* a-InGaZnO (In:Ga:Zn = 3:2:1), In atom (bonded to 5 O; 3.91 Å from the defect) at interstitial H (charge -1; as H on metal; nearest metals Ga at 1.6 Å, Zn at 1.8 Å, Ga at 2.9 Å, Ga at 3.2 Å and In at 3.4 Å): HSE06 on r2SCAN geometries (remark: such values missed their lab check, which had only other elements; a learned potential made the glass; usually not the lowest form at this charge) QCC C_Q for In-115 216 MHz
* a-InGaZnO (In:Ga:Zn = 1:3:2), In atom (bonded to 4 O; to 5 O without the defect; 2.34 Å from the defect) at an O vacancy (charge 0; the missing O was bonded to 2 In, 1 Ga and 1 Zn; nearest metals In at 1.8 Å, Zn at 1.9 Å, In at 2.3 Å, Zn at 3.2 Å and Ga at 3.2 Å): HSE06 on r2SCAN geometries (remark: such values missed their lab check, which had only other elements; a learned potential made the glass; includes a lasting rearrangement of the glass; the sign means little, as η is near 1) QCC C_Q for In-115 246 MHz
* a-InGaZnO (In:Ga:Zn = 10:1:1), In atom (bonded to 4 O; to 5 O without the defect; 2.43 Å from the defect) at an O vacancy (charge 0; the missing O was bonded to 4 In; nearest metals In at 1.8 Å, In at 2.0 Å, In at 2.4 Å, In at 2.7 Å and In at 3.9 Å): HSE06 on r2SCAN geometries (remark: such values missed their lab check, which had only other elements; a learned potential made the glass) QCC C_Q for In-115 -273 MHz
* a-InGaZnO (In:Ga:Zn = 4:1:1), In atom (bonded to 4 O and 1 H; to 5 O without the defect; 1.99 Å from the defect) at an O vacancy with one H 2.5 Å away (charge -1; as H on metal; the missing O was bonded to 4 In; the metals nearest to the vacant site are In at 1.9 Å, In at 2.0 Å, In at 2.0 Å, In at 2.4 Å and In at 3.7 Å): HSE06 on r2SCAN geometries (remark: such values missed their lab check, which had only other elements; a learned potential made the glass; the structure isn't a minimum in HSE06; it may ionize in a larger cell; metals trap two of the electrons, and in HSE06 such forms are almost never as stable as charge +1; includes a lasting rearrangement of the glass) QCC C_Q for In-115 296 MHz
* amorphous In-Ga-Zn oxide (In:Ga:Zn = 1:2:1), In atom (with a share of the trapped electrons; neighbours O at 2.25, 2.26, 2.29 and 2.61 Å; nearest metal Ga at 2.73 Å; 2.8 Å from the defect) at interstitial H (charge -1; as a hydroxyl; nearest metals Ga at 2.5 Å, Ga at 2.5 Å, Ga at 2.8 Å, In at 2.8 Å and In at 3.0 Å): r²SCAN (remark: such values missed their lab check, which had only other elements; a learned potential made the glass; it may ionize in a larger cell; metals trap two of the electrons, and in HSE06 such forms are almost never as stable as charge +1; includes a lasting rearrangement of the glass) QCC C_Q for In-115 -318 MHz, electric-field-gradient (EFG) asymmetry η 0.79
* amorphous In-Zn oxide (In:Zn = 1:2), In atom (bonded to 6 O; 2.65 Å from the defect) at interstitial H (charge +1; as a hydroxyl; nearest metals Zn at 2.3 Å, Zn at 2.5 Å, In at 2.7 Å, In at 2.7 Å and In at 2.7 Å): r²SCAN (remark: such values missed their lab check, which had only other elements; a learned potential made the glass) QCC C_Q for In-115 -206 MHz, electric-field-gradient (EFG) asymmetry η 0.49
* amorphous In-Ga-Zn oxide (In:Ga:Zn = 2:1:2), In atom (bonded to 6 O; 3.58 Å from the defect) at interstitial H (charge -1; as H on metal; nearest metals Zn at 1.7 Å, Ga at 2.0 Å, Zn at 2.0 Å, Ga at 3.1 Å and Zn at 3.2 Å): LAK on r2SCAN geometries (remark: such values missed their lab check, which had only other elements; a learned potential made the glass; usually not the lowest form at this charge) QCC C_Q for In-115 -272 MHz
* amorphous In-Zn oxide (In:Zn = 2:1), In atom (bonded to 5 O; 3.06 Å from the defect) at interstitial H (charge -1; as a hydroxyl; nearest metals Zn at 2.4 Å, Zn at 2.5 Å, In at 2.7 Å, In at 2.8 Å and In at 3.0 Å): LAK on r2SCAN geometries (remark: such values missed their lab check, which had only other elements; a learned potential made the glass; metals trap two of the electrons, and in HSE06 such forms are almost never as stable as charge +1; includes a lasting rearrangement of the glass) QCC C_Q for In-115 279 MHz